Relaxed structures from a DFT study of a free-standing 1.21 nm thick (100) film of Ni (Fm-3m); 7 atomic layers

They can include metastable forms, forms that only their symmetry keeps from distorting, and reference structures, such as a clean host or a free molecule. Many lattices were held, and may come from another functional.

A film (7 Ni atoms, net moment 4.6 μB), relaxed in PBEsol:
7
Lattice="2.4478 0 0 0 2.4478 0 0 0 25.4" pbc="T T F"
Ni 0 0 7.547
Ni 1.224 1.224 9.219
Ni 0 0 10.963
Ni 1.224 1.224 12.7
Ni 0 0 14.437
Ni 1.224 1.224 16.181
Ni 0 0 17.853
